Simulation summary

Compound, Space group, Method, Remark, Result
HfZrBiSb, P-3m1, r²SCAN+rVV10, -, "CIELAB lightness L* 73; a* (CIELAB colour) 3; b* -1; CIE 1976 a,b chroma 3"
CdRbSbBr6, "P312, no. 149", r²SCAN+rVV10, -, calculated VBM–CBM gap 3.19 eV
BaSm2PdO5, P4/mbm, r²SCAN shifted to the HSE06 gap, -, refractive index perpendicular to the c axis at 589 nm 2.19; refractive index at 589 nm for light polarized along c 2.27
KZnPO4 (potassium zinc phosphate), "Pna21, no. 33", r2SCAN meta-GGA, -, VB1–VB2 splitting 0.00 eV
Cu3SeS2, Cmcm, r2SCAN meta-GGA, -, Cu 3d PDOS at EF (states/eV/Cu atom) 0.23; Se 4p PDOS at EF (states/eV/Se atom) 0.32; S 3p PDOS at EF (states/eV/S atom) 0.28
Li3Y(BO3)2, P21/c, r2SCAN meta-GGA, -, rigidity modulus 44.9 GPa; Young's modulus of elasticity 115 GPa; negative ratio of transverse to axial strain 0.28; theoretical density 3.08 g/cc; bulk modulus (K) 87.1 GPa; universal anisotropy 0.36
Ca3LaIr, C2/m, r2SCAN meta-GGA, -, mean Bader basin volume V_Bader of Ca 23.7 Å3; mean Bader basin volume V_Bader of La 49.0 Å3; mean Bader basin volume V_Bader of Ir 53.8 Å3
CdCaGe, "P-62m, no. 189", HSE06 hybrid DFT, -, calculated VBM–CBM gap 0.00 eV
AgPdZr4, "Cmmm, no. 65", r2SCAN meta-GGA, -, worst-axis resistivity scaling figure of merit ρ0 × λ 24.0 ×10⁻¹⁶ Ω m²
Ba3SrI8, I4/mmm, r²SCAN+rVV10, -, mean Bader basin volume V_Bader of Ba 29.2 Å3; mean Bader basin volume V_Bader of Sr 21.6 Å3; mean Bader basin volume V_Bader of I 51.7 Å3
NbTi2C, "R-3m, no. 166", r2SCAN meta-GGA, -, imaginary dielectric function ε2 (interband only) at 0.5 eV 58; imaginary dielectric function ε2 (interband only) at 0.75 eV 48; imaginary dielectric function ε2 (interband only) at 1 eV 26; imaginary dielectric function ε2 (interband only) at 1.25 eV 26; imaginary dielectric function ε2 (interband only) at 1.5 eV 23; imaginary dielectric function ε2 (interband only) at 2 eV 16
Sn2SrO3, "Pcca, no. 54", r²SCAN+rVV10, elastically unstable, single-crystal elastic constant C44 -5.4 GPa; single-crystal elastic constant C55 27.6 GPa; single-crystal elastic constant C66 3.7 GPa
Zn11AuLa, "C2/m, no. 12", r2SCAN meta-GGA, -, rigidity modulus 50.5 GPa; Young's modulus of elasticity 128 GPa; negative ratio of transverse to axial strain 0.27; theoretical density 8.37 g/cc; bulk modulus (K) 92.6 GPa; universal anisotropy 0.25
TiPtMnO6, "P-31c, no. 163", r²SCAN+U, -, formation energy relative to the convex hull 102 meV per atom; theoretical density 7.32 g/cc; formation energy with SOC -1.861 eV atom⁻¹
Cu4La3Ca, "P4/mmm, no. 123", r2SCAN meta-GGA, -, "CIELAB lightness L* 76; a* (CIELAB colour) -6; b* -1; CIE 1976 a,b chroma 6"
Y2Nb4Al3N3, C2/c, r2SCAN meta-GGA, -, mean Bader basin volume V_Bader of Y 14.8 Å3; mean Bader basin volume V_Bader of Nb 15.7 Å3; mean Bader basin volume V_Bader of Al 20.5 Å3; mean Bader basin volume V_Bader of N 11.3 Å3